First-principles data

r²SCAN predicts that tetragonal Ba₅GeSi₂ (I4/mcm, #140) has a partial DOS of Ba 5d states at EF per eV and Ba atom of 0.32, a partial DOS of Ge 4s states at EF per eV and Ge atom of 0.006, a partial DOS of Ge 4p states at EF per eV and Ge atom of 0.10 and a partial DOS of Si 3p states at EF per eV and Si atom of 0.26. r2SCAN+rVV10 gives monoclinic Rb₃Au₂TlBi₂ (Pm, #6) a calculated lowest direct bandgap of 0.86 eV and a calculated fundamental gap including spin–orbit effects of 0.00 eV. r²SCAN predicts that orthorhombic Hf₆NbIr₅ (Cmmm, #65) has a calculated bandgap energy of 0.00 eV. r²SCAN gives Ti2RhPt (P4/mmm) a L* (CIELAB colour) of 78, a CIE 1976 a* coordinate of 2, a yellowness (b*) of 4 and a CIELAB chroma C* of 4. r²SCAN predicts that orthorhombic Y₃Pd₃Ga₂ (Cmcm, #63) has an unscreened plasma frequency of 3.17 eV, a √⟨v_F²⟩ of 3.27 ×10⁵ m/s, a ρλ of 17.6 ×10⁻¹⁶ Ω m², a lowest plasma frequency ωp of 2.42 eV, a max. plasma freq. of 3.51 eV and a ρλ product along the best axis of 14.7 ×10⁻¹⁶ Ω m². r²SCAN predicts that tetragonal KCoOsP₂ (I4̄m2, #119) has an avg. Bader charge (K) of 0.80 e, an avg. Bader charge (Co) of 0.22 e, an avg. Bader charge (Os) of -0.16 e and an avg. Bader charge (P) of -0.43 e. r²SCAN gives tetragonal Zr₄Cu (I4/m, #87) a density of states at the Fermi energy of 1.11 per eV per atom. r2SCAN+rVV10 gives triclinic RbKSnSe₂S (P1̄, #2) a V/N of 32.8 Å³/atom.